When L10 iron palladium is calculated with r²SCAN, the elastic constant (C11) is 313 GPa, the elastic constant (C12) is 77.1 GPa, the elastic constant (C13) is 140 GPa, the elastic constant (C33) is 270 GPa, the elastic constant (C44) is 91.2 GPa and the elastic constant (C66) is 35.2 GPa.
We ran r²SCAN on AlGa₃Zn₄Ba₂ in No. 115 (remark: metallic, and in good metals electrons carry most of the heat) and found that its bulk over shear modulus is 1.49, its longitudinal sound speed is 4.14 km/s, its transverse sound speed is 2.47 km/s, its mean sound speed is 2.73 km/s, its Debye temperature is 290 K and its minimum lattice thermal conductivity is 0.64 W/(m K).